We ran DFT (PBEsol) on orthorhombic CoNi4 (space group Immm) (remark: without LO-TO splitting) and found that its highest zone-center phonon frequency is 285 cm-1.

When In5As4Sb (space group I-4m2) (+2.4% uniaxial strain along [001]) is calculated with DFT (PBEsol), the lowest optical phonon at the zone centre (negative if imaginary) is 34.86 cm⁻¹.

When Na4H4TeS3 (space group P1) is calculated with HSE06 hybrid DFT, the computed band gap is 1.68 eV.

When cubic Pb7SnS8 (space group Fm-3m) is calculated with DFT (PBEsol), the shear modulus (Hill average) is 32.48 GPa, the Young's modulus (Hill average) is 82.53 GPa, the elastic constant C11 is 148.8 GPa, the elastic constant C12 is 15.53 GPa, the elastic constant C44 is 19.17 GPa and the Poisson's ratio (Hill average) is 0.271.

We ran PET-OMat-S (machine-learned potential) on tetragonal Ti3NiRh2 (space group P4/mmm) and found that its lowest optical phonon at the zone centre (negative if imaginary) is 69.51 cm⁻¹.

When orthorhombic ordered SmAgZn0.5Hg0.5Ga2 (space group C222) is calculated with r2SCAN meta-GGA, the density of states within about 0.2 eV of the Fermi level is 0.886 states/eV per atom, the spin polarisation near the Fermi level is 51.16 % and the largest spin moment on one atom is 5.644 μB.

We ran PET-MAD-S 1.6 (machine-learned potential) on triclinic CdInGaTe2S2 (space group P1) and found that its volume is 29.1 Å³/atom.

When CaCd7O8 (space group P3m1) is calculated with SevenNet-l3i5 (machine-learned potential), the bulk modulus is 94 GPa.